First-principles data

According to PET-MAD-S 1.6 (machine-learned potential), ordered Cs₀.₅Rb₀.₅Cl [#166] has an E_form of -2.25 eV atom⁻¹.
At the DFT (LDA) level, Pb₃SnTi₂O₉ [#65] shows an E_form of -2.36 eV atom⁻¹.
At the PET-OMat-S (machine-learned potential) level, ordered Ta₀.₅Nb₀.₅N [#174] shows an E_form of -1.14 eV atom⁻¹.
At the DFT-r2SCAN level, ScGaO3 [C2/m] (remark: doubtful: it includes the strain energy of another functional's geometry) shows an E_form of -2.90 eV atom⁻¹.
At the DFT-PBE level, Fe₂Co₂PdNi [#123] shows an E_form of 0.02 eV atom⁻¹.
At the DFT-r2SCAN level, ordered GaP₀.₅As₀.₅ [#198] (remark: doubtful: it includes the strain energy of another functional's geometry) shows an E_form of -0.30 eV atom⁻¹.
At the MACE-MPA-0 (machine-learned potential) level, RhCuAl₄ [#123] shows an E_form of -0.39 eV atom⁻¹.
At the DFT-PBE level, AuFe [R-3m] shows an E_form of 0.24 eV atom⁻¹.
According to PBE+D4, MgSiN2 [R3m] has an E_form of -0.92 eV atom⁻¹.
According to MACE-MPA-0 (machine-learned potential), AlScSi2O7 [C2] has an E_form of -3.16 eV atom⁻¹.
At the AM05 level, CoAuSi2As2 [R3m] (remark: doubtful: it includes the strain energy of another functional's geometry) shows an E_form of -0.01 eV atom⁻¹.
According to RPBE, BaSr3Al2Nb2O12 [I4mm] (remark: doubtful: it includes the strain energy of another functional's geometry) has an E_form of -2.70 eV atom⁻¹.